{"compound": "ordered Cd0.8Hg0.2S", "space_group": "R3m", "method": "DFT (PBEsol)", "lowest optical phonon at the zone centre (negative if imaginary) [cm⁻¹]": 22.71}
{"compound": "SnHgSe2 (tin mercury selenide)", "space_group": "Cm", "system": "atomically thin sheet, 2L", "method": "PBE+D3(BJ)", "mean distance to the nearest neighbour [Å]": 2.643, "height between the outermost atoms [Å]": 8.118, "mean spacing of the layers [Å]": 4.738}